## rhombohedral Sr4AuN2I [R-3m, No. 166]
DFT-HSE06 results
calculated widest gap near the Fermi level: 1.505 eV
calculated gap between filled and empty levels: 1.505 eV

## monoclinic Ti3Sn12S15P2Se13 [Cm, No. 8], small pair separation
HSE06+D3(BJ) results
calculated widest gap near the Fermi level: 0.355 eV
calculated gap between filled and empty levels: 0.000 eV

## ordered WS1.5Te0.5, Ta(W) (next to 5 S and 1 Te) in a sheet, 1 in every 12 substituted
DFT-HSE06 results
calculated widest gap near the Fermi level: 1.674 eV
calculated gap between filled and empty levels: 0.000 eV

## CsCrI3 [Pbcn], Cl substituting for I (site 1 of 2), 1 in 24
DFT-HSE06 results
remark: doubtful
calculated widest gap near the Fermi level: 1.384 eV